Cl adatom on Al-terminated RuAl(100)
functional: detailed balance with unit sticking on optB88-vdW//rev-vdW-DF2
remark: the same calculation in rev-vdW-DF2 missed its lab check on binding energies
base-10 logarithm of the desorption rate constant in s⁻¹ at 200 °C: -30.9
base-10 logarithm of the desorption rate constant in s⁻¹ at 300 °C: -23.1
base-10 logarithm of the desorption rate constant in s⁻¹ at 400 °C: -17.6

Si-I, pair made of N at a substitutional site and Zn at a substitutional site (NSi–ZnSi), in its lowest form at each charge
functional: hybrid DFT (HSE06)
lowest eigenvalue of the elastic dipole tensor in charge state 0 (positive for lattice expansion): -19.7 eV
P2 (q = 0), elastic dipole tensor eigenvalue with P1 ≤ P2 ≤ P3 (positive for expansion): -12.8 eV
largest principal value of the elastic dipole tensor in charge state 0 (positive for lattice expansion): -8.1 eV

the gas-phase ion-pair formation e⁻ + RhCp(C2H4)(CO) → RhCp(CO)⁻ + C2H4⁺ + e⁻
functional: B2GP-PLYP-D3(BJ)//ωB97X-D3(BJ)
remark: not checked against measurements
minimum energy thermochemically required for the reaction at 0 K: 10.83 eV

1,2,4-triazole adsorbed on bare α-MoO3(010), coverage 0.77 per nm², intact
functional: r2SCAN+rVV10
d_min(C_ads···O_surf), nonbonded: 3.01 Å
largest adsorption-induced change in C-N bond length: -0.004 Å
largest adsorption-induced change in C-H bond length: -0.001 Å
largest change in nitrogen-nitrogen bond length on adsorption: 0.001 Å